First-principles data

- Ni₂SbAsO₈ (#44): r²SCAN+rVV10 electronic density of states near the Fermi level (within about 0.4 eV) 0.123 states/eV per atom, DOS spin polarization near E_F 87.88 %, highest spin moment of any atom 1.046 Bohr magnetons
- NbW₃S₄Se₄ (#44), +3% uniaxial deformation along [001]: r²SCAN+D3(BJ) electronic density of states near the Fermi level (within about 0.4 eV) 0.291 states/eV per atom, strain energy per atom 10.63 meV atom⁻¹, uniaxial stress (+ tensile, − compressive) 5.539 GPa
- Ca₂Bi₂S₇ (#74): GAM (remark: doubtful) electronic density of states near the Fermi level (within about 0.4 eV) 0.267 states/eV per atom
- Au₇AgCuSn₃ (#44), +2.4% uniaxial deformation along [010]: DFT-HSE06 electronic density of states near the Fermi level (within about 0.4 eV) 0.263 states/eV per atom
- Ag₂BiSbSe₄ (#67): DFT-HSE06 electronic density of states near the Fermi level (within about 0.4 eV) 0.083 states/eV per atom
- NiIrGe₂ (#14): DFT-r2SCAN electronic density of states near the Fermi level (within about 0.4 eV) 0.305 states/eV per atom
- CuCoSnSe₄ (#74), keeping the CuCoSnS₄ lattice: BEEF-vdW electronic density of states near the Fermi level (within about 0.4 eV) 0.285 states/eV per atom
- U₄B₃C₅ (#25), +3.6% [100] uniaxial strain, lateral dimensions fixed: DFT-HSE06 electronic density of states near the Fermi level (within about 0.4 eV) 0.700 states/eV per atom
- Ta2Co3NiSi6 (R3m), at 3 GPa: MS0 electronic density of states near the Fermi level (within about 0.4 eV) 0.334 states/eV per atom
- TiNiAl₆ (#5): DFT-HSE06 electronic density of states near the Fermi level (within about 0.4 eV) 0.302 states/eV per atom
- Mg₂MoSe₅ (#63), at 15 GPa: BEEF-vdW electronic density of states near the Fermi level (within about 0.4 eV) 0.492 states/eV per atom
- LiNa₂F₄ (#227): DFT (LDA) electronic density of states near the Fermi level (within about 0.4 eV) 1.676 states/eV per atom